Calculated properties

| Crystal | Space group | System | Theory | Result |
|---|---|---|---|---|
| monoclinic Cd6S5Se | Cm | (001) in-plane biaxial strain of +3% | HSE06@PBE | calculated band gap 1.77 eV |
| tetragonal TiWO5 | I4mm | at the lattice parameters of HfWO5 | GGA-PBE | calculated smallest direct gap 0.615 eV |
| hexagonal Al2B2As3P | P-6m2 | - | PBE+D3(BJ) | density of states within about 0.2 eV of the Fermi level 0.395 states/eV per atom |
| GeSi4C4Sn | Imm2 | - | LDA | volume 12.7 Å³ per atom |